First-principles data

[r²SCAN+rVV10] atomic Cl adsorbed on Mo(110), with half a layer of O in threefold hollows (2×1), 0.89/nm² coverage: total Bader charge summed over the adsorbate atoms, net of nuclear charge = -0.54 e, ΔΦ = 0.05 eV, unsigned net spin moment of the adsorbate by Hirshfeld population analysis = 0.00 μ_B
[r²SCAN+rVV10] TiBr4 on H-covered Ru(0001) (θ_H = 1 ML, fcc hollows), non-dissociative adsorption, θ = 0.99 nm⁻²: total Bader charge summed over the adsorbate atoms, net of nuclear charge = -0.03 e, ΔΦ = -0.01 eV
[r²SCAN+rVV10] SnMe(NMe2)3 adsorbed on α-cristobalite SiO2(101) with 4.9 single silanols per nm², non-dissociative adsorption, θ = 0.61 nm⁻²: total Bader charge summed over the adsorbate atoms, net of nuclear charge = 0.21 e, E_vac(after adsorption) − E_vac(before adsorption) = -1.30 eV